{"compound": "silicon nitride wet-etch step in which two HF molecules cleave the Si-N bond of the model cluster Si(NH₂)₂F-NHSiH₃ in water", "system": "3 further explicit waters, etchant at 1 mol/L, its parts already together, associative path", "method": "ωB97M-V/SMD//B3LYP-D4", "remark": "this method missed its lab check", "ΔE_elec of the reactant complex vs. separated reactants [kJ mol⁻¹]": -61.1, "electronic energy ΔE of transition state 1 (hydrogen transfer and Si–F bond formation) referenced to the free reactants [kJ mol⁻¹]": -56.3, "electronic energy of the first intermediate (adduct) relative to the separated reactants [kJ mol⁻¹]": -120.5, "relative electronic energy of TS2 (H transfer, separated reactants as zero) [kJ mol⁻¹]": -116.3, "E_elec rel. to isolated reactants (2nd intermediate, adduct) [kJ mol⁻¹]": -141.0, "ΔE‡_elec (separated reactants → TS3, Si–F bond formation) [kJ mol⁻¹]": -133.8}
{"compound": "Ge-O bond breaking by acid hydrolysis (H₃O⁺, aqueous) in the Ge(OH)₃-OGeH₃ cluster model of GeO₂", "system": "3 further explicit waters, etchant at 1 mol/L, associative path", "method": "ωB97M-V/SMD//B3LYP-D4", "remark": "this method missed its lab check; probably too high, as the hydronium must stay beside the bond", "ΔE_elec of the reactant complex vs. separated reactants [kJ mol⁻¹]": -46.3, "electronic energy ΔE of transition state 1 (hydrogen transfer and Ge–O bond formation) referenced to the free reactants [kJ mol⁻¹]": -29.0, "electronic energy of INT (adduct) relative to infinitely separated reactants [kJ mol⁻¹]": -39.2, "ΔE‡_elec (separated reactants → TS2, Ge–O bond rupture, 2 × H transfer) [kJ mol⁻¹]": -20.4, "relative electronic energy of the product complex (separated reactants set to zero) [kJ mol⁻¹]": -40.6}
{"compound": "Si–O bond cleavage in Si(OH)₂F-OSi(OH)₃ (SiO₂ cluster model) by HF with HCl in aqueous solution", "system": "3 further explicit waters, etchant at 1 mol/L, its parts already together, associative path", "method": "ωB97M-V/SMD//B3LYP-D4", "remark": "this method missed its lab check", "ΔE_elec of the reactant complex vs. separated reactants [kJ mol⁻¹]": -73.4, "electronic energy ΔE of transition state 1 (hydrogen transfer and Si–F bond formation) referenced to the free reactants [kJ mol⁻¹]": -40.5, "electronic energy of the first intermediate (adduct) relative to the separated reactants [kJ mol⁻¹]": -71.9, "relative electronic energy of TS2 (H transfer, separated reactants as zero) [kJ mol⁻¹]": -59.9, "E_elec rel. to isolated reactants (2nd intermediate, adduct) [kJ mol⁻¹]": -65.1, "ΔE(TS3, Si–O cleavage) relative to isolated reactants [kJ mol⁻¹]": -55.8}
{"compound": "Si–Si bond breaking by F⁻ attack on Si(SiH₃)₂(OH)-SiH₃ in water (cluster model for Si)", "system": "2 further explicit waters, etchant at 1 mol/L, associative path", "method": "ωB97M-V/SMD//B3LYP-D4", "remark": "this method missed its lab check", "ΔE_elec of the reactant complex vs. separated reactants [kJ mol⁻¹]": -50.3, "Eel(TS1, Si-F formation) − Eel(separated reactants) [kJ mol⁻¹]": -32.6, "electronic energy of the first intermediate (adduct) relative to the separated reactants [kJ mol⁻¹]": -38.7, "relative electronic energy of TS2 (Si–Si scission, separated reactants = 0) [kJ mol⁻¹]": -11.2, "E_elec rel. to isolated reactants (2nd intermediate, bond broken, new group on centre) [kJ mol⁻¹]": -10.6, "electronic energy of the hydrogen-transfer transition state (TS3) referenced to the infinitely separated reactants [kJ mol⁻¹]": -2.6}
{"compound": "Ga-P bond breaking by acid hydrolysis (H₃O⁺, aqueous) in the Ga(OH)₂(H₂O)-PH₂ cluster model of GaP", "system": "2 further explicit waters, etchant at 1 mol/L, hydrolysis", "method": "ωB97M-V/SMD//B3LYP-D4", "remark": "this method missed its lab check; includes the metal's uptake of water; the metal may hold too few waters", "ΔE_elec of the reactant complex vs. separated reactants [kJ mol⁻¹]": -88.2, "electronic energy of the first transition state relative to the separated reactants (3 H transfers) [kJ/mol]": -10.3, "relative electronic energy of the product complex (separated reactants set to zero) [kJ mol⁻¹]": -63.7}
{"compound": "HBr attack on a Zr(OH)₃-OZr(OH)₃ cluster representing ZrO₂ with Zr–O bond rupture in aqueous medium", "system": "3 further explicit waters, etchant at 1 mol/L, its parts already together, a path on which the metal first binds the new group", "method": "ωB97M-V/SMD//B3LYP-D4", "remark": "this method missed its lab check; includes the metal's uptake of water; the metal may hold too few waters; forms with a further bridge, which can be much lower, were left out", "ΔE_elec of the reactant complex vs. separated reactants [kJ mol⁻¹]": -172.1, "Eel(TS1, Zr-Br formation) − Eel(separated reactants) [kJ mol⁻¹]": -145.7, "electronic energy of the intermediate (bond intact, new non-water ligand on the metal) relative to separated reactants [kJ mol⁻¹]": -179.7, "Eel(TS2, Zr–O cleavage) − Eel(separated reactants) [kJ mol⁻¹]": -128.2, "relative electronic energy of the product complex (separated reactants set to zero) [kJ mol⁻¹]": -139.3}
{"compound": "aqueous cleavage of the Si-H bond of Si(SiH3)(NH2)(OH)-H (a cluster model of silicon with nitrogen) by water", "system": "3 further explicit waters, in pure water, associative path", "method": "ωB97M-V/SMD//B3LYP-D4", "remark": "this method missed its lab check", "ΔE_elec of the reactant complex vs. separated reactants [kJ mol⁻¹]": -33.7, "electronic energy of the first transition state (Si–O bond formation with 2 hydrogen transfers) with respect to the isolated reactants [kJ mol⁻¹]": 13.4, "electronic energy of INT (adduct) relative to infinitely separated reactants [kJ mol⁻¹]": -59.4, "electronic energy of the second transition state relative to the separated reactants (Si-H breaks and 2 H transfers) [kJ/mol]": 35.0, "relative electronic energy of the product complex (separated reactants set to zero) [kJ mol⁻¹]": -122.4}
{"compound": "aqueous cleavage of the Si-O bond of Si(OH)-O at a corner of the cube Si8O12, whose other corners bear H (a cluster model of SiO2) by HF with H3O⁺", "system": "3 further explicit waters, etchant at 1 mol/L, its parts already together, associative path", "method": "ωB97M-V/SMD//B3LYP-D4", "remark": "this method missed its lab check", "ΔE_elec of the reactant complex vs. separated reactants [kJ mol⁻¹]": -35.5, "electronic energy ΔE of transition state 1 (hydrogen transfer and Si–F bond formation) referenced to the free reactants [kJ mol⁻¹]": 25.8, "electronic energy of the first intermediate (adduct) relative to the separated reactants [kJ mol⁻¹]": -64.1, "relative electronic energy of TS2 (H transfer, separated reactants as zero) [kJ mol⁻¹]": -45.8, "E_elec rel. to isolated reactants (2nd intermediate, adduct) [kJ mol⁻¹]": -45.1, "ΔEel(TS3, Si–O cleavage + H transfer) vs. separated reactants [kJ mol⁻¹]": -8.9}
{"compound": "Si-Si bond cleavage in SiH(SiH₃)₂-SiH₃ (a cluster model of silicon) by NH₂O⁻ in aqueous solution", "system": "3 further explicit waters, etchant at 1 mol/L, associative path", "method": "ωB97M-V/SMD//B3LYP-D4", "remark": "this method missed its lab check", "ΔE_elec of the reactant complex vs. separated reactants [kJ mol⁻¹]": -37.3, "Eel(TS1, Si-O formation) − Eel(separated reactants) [kJ mol⁻¹]": -32.1, "electronic energy of the first intermediate (adduct) relative to the separated reactants [kJ mol⁻¹]": -47.8, "E_elec rel. to isolated reactants (2nd intermediate, bond broken, new group on centre) [kJ mol⁻¹]": -7.7, "electronic energy of the third transition state relative to the separated reactants (Si-O forms and H transfer) [kJ/mol]": 17.1, "relative electronic energy of the product complex (separated reactants set to zero) [kJ mol⁻¹]": -110.3}
{"compound": "the aqueous cleavage of the Si-O bond of SiF3-OB(OH)3⁻ (a cluster model of borosilicate glass) by HF with H3O⁺", "system": "3 further explicit waters, etchant at 1 mol/L, its parts already together, associative path", "method": "ωB97M-V/SMD//B3LYP-D4", "remark": "this method missed its lab check", "ΔE_elec of the reactant complex vs. separated reactants [kJ mol⁻¹]": -86.5, "electronic energy ΔE of transition state 1 (hydrogen transfer and Si–F bond formation) referenced to the free reactants [kJ mol⁻¹]": -76.4, "electronic energy of the first intermediate (adduct) relative to the separated reactants [kJ mol⁻¹]": -120.3, "relative electronic energy of TS2 (H transfer, separated reactants as zero) [kJ mol⁻¹]": -100.8, "E_elec rel. to isolated reactants (2nd intermediate, adduct) [kJ mol⁻¹]": -107.2, "ΔE‡_elec (separated reactants → TS3, Si–O bond formation) [kJ mol⁻¹]": -96.8}
{"compound": "aqueous oxidation of the Si-H bond of Si(OSiH3)3-H (a cluster model of silicon's native oxide) by H2O2 with F⁻", "system": "3 further explicit waters, etchant at 1 mol/L, its parts already together, multistep oxidation", "method": "ωB97M-V/SMD//B3LYP-D4", "remark": "this method missed its lab check", "ΔE_elec of the reactant complex vs. separated reactants [kJ mol⁻¹]": -27.6, "electronic energy ΔE of transition state 1 (hydrogen transfer and Si–O bond formation) referenced to the free reactants [kJ mol⁻¹]": -2.0, "electronic energy of INT (adduct) relative to infinitely separated reactants [kJ mol⁻¹]": -7.7, "relative electronic energy of the product complex (separated reactants set to zero) [kJ mol⁻¹]": -489.7}
{"compound": "Si–O bond breaking mediated by two HF in the SiO₂ model compound Si(OSiH₃)₂(OH)-OSiH₃ in water", "system": "3 further explicit waters, etchant at 1 mol/L, its parts already together, associative path", "method": "ωB97M-V/SMD//B3LYP-D4", "remark": "this method missed its lab check", "ΔE_elec of the reactant complex vs. separated reactants [kJ mol⁻¹]": -32.1, "Eel(TS1, Si-F formation) − Eel(separated reactants) [kJ mol⁻¹]": -14.3, "electronic energy of the first intermediate (adduct) relative to the separated reactants [kJ mol⁻¹]": -28.4, "relative electronic energy of TS2 (H transfer, separated reactants as zero) [kJ mol⁻¹]": -23.5, "E_elec rel. to isolated reactants (2nd intermediate, adduct) [kJ mol⁻¹]": -29.6, "ΔE(TS3, Si–O cleavage) relative to isolated reactants [kJ mol⁻¹]": -28.4}
{"compound": "hydrolytic Si–Si scission of SiH(GeH₃)(SiH₃)-SiH₃, a cluster model for SiGe, in water", "system": "3 further explicit waters, in pure water, direct path with no adduct", "method": "ωB97M-V/SMD//B3LYP-D4", "remark": "this method missed its lab check", "ΔE_elec of the reactant complex vs. separated reactants [kJ mol⁻¹]": -22.4, "electronic energy of the transition state relative to the separated reactants (Si-O forms, Si-Si breaks and 4 H transfers) [kJ/mol]": 105.8, "relative electronic energy of the product complex (separated reactants set to zero) [kJ mol⁻¹]": -71.8}
{"compound": "the aqueous cleavage of the Ga-O bond of Ga(OH)2(H2O)-OSn(OH)3 (a cluster model of an oxide of In, Ga, Zn or Sn, such as IGZO or ITO) by HF2⁻", "system": "3 further explicit waters, etchant at 1 mol/L, a path on which the metal first binds the new group", "method": "ωB97M-V/SMD//B3LYP-D4", "remark": "this method missed its lab check; includes the metal's uptake of water; the metal may hold too few waters; forms with a further bridge, which can be much lower, were left out", "ΔE_elec of the reactant complex vs. separated reactants [kJ mol⁻¹]": -157.3, "electronic energy ΔE of transition state 1 (hydrogen transfer and Ga–F bond formation) referenced to the free reactants [kJ mol⁻¹]": -136.3, "electronic energy of the intermediate (bond intact, new non-water ligand on the metal) relative to separated reactants [kJ mol⁻¹]": -169.6, "Eel(TS2, Ga–O cleavage) − Eel(separated reactants) [kJ mol⁻¹]": -154.1, "relative electronic energy of the product complex (separated reactants set to zero) [kJ mol⁻¹]": -172.6}
{"compound": "the aqueous cleavage of the Ta-O bond of TaO(OH)2-OTaO(OH)2 (a cluster model of Ta2O5) by two HF", "system": "3 further explicit waters, etchant at 1 mol/L, its parts already together, a path on which the metal first binds the new group", "method": "ωB97M-V/SMD//B3LYP-D4", "remark": "this method missed its lab check; includes the metal's uptake of water; the metal may hold too few waters; forms with a further bridge, which can be much lower, were left out", "ΔE_elec of the reactant complex vs. separated reactants [kJ mol⁻¹]": -154.8, "electronic energy ΔE of transition state 1 (hydrogen transfer and Ta–F bond formation) referenced to the free reactants [kJ mol⁻¹]": -138.0, "electronic energy of the 1st intermediate (target bond intact, non-water ligand added to the metal) minus the sum of the electronic energies of the isolated reactants [kJ mol⁻¹]": -205.7, "electronic energy of the second transition state (formation of the Ta–F bond) with respect to the isolated reactants [kJ mol⁻¹]": -174.3, "electronic energy ΔE of intermediate 2 measured from the isolated reactants, with the bond retained and a new non-aqua ligand on the metal [kJ mol⁻¹]": -185.9, "relative electronic energy of TS3 (transfer of 2 H, separated reactants = 0) [kJ mol⁻¹]": -184.7}
{"compound": "the aqueous cleavage of the Ge-O bond of Ge(OH)3-OSi(OH)3 (a cluster model of SiGe's oxide) by HF2⁻", "system": "3 further explicit waters, etchant at 1 mol/L, associative path", "method": "ωB97M-V/SMD//B3LYP-D4", "remark": "this method missed its lab check", "ΔE_elec of the reactant complex vs. separated reactants [kJ mol⁻¹]": -75.7, "Eel(TS1, Ge-F formation) − Eel(separated reactants) [kJ mol⁻¹]": -64.6, "electronic energy of INT (adduct) relative to infinitely separated reactants [kJ mol⁻¹]": -89.8, "ΔE(TS2, Ge–O cleavage + H transfer) vs. separated reactants [kJ mol⁻¹]": -66.3, "relative electronic energy of the product complex (separated reactants set to zero) [kJ mol⁻¹]": -103.6}